{"compound": "the aqueous conversion of [Mg(C6H5O2)(H2O)4]⁺ (octahedral, singlet, ligand bound by 1 phenolic O and 1 phenolic OH, protonated at coordinated phenolic O) to [Mg(C6H5O2)(H2O)5]⁺ (octahedral, singlet, ligand bound by 1 phenolic O, protonated at phenolic O)", "system": "balanced by liquid water; ligand, in any protonation state: catecholate", "method": "PBE0-D3(BJ)/SMD//B3LYP-D4 with no outer waters", "remark": "not checked against measurements", "standard Gibbs energy change (ΔG°, 25 °C) [kJ mol⁻¹]": 8.5}
{"compound": "gas-phase dissociative ionization e⁻ + Si(OMe)3(dmp) → Si(OMe)3⁺ + dmp + 2 e⁻", "system": "dmp: 3-dimethylaminopropyl", "method": "B2GP-PLYP-D3(BJ)//ωB97X-D3(BJ)", "remark": "not checked against measurements", "thermochemical threshold E_th(0 K) [eV]": 9.94}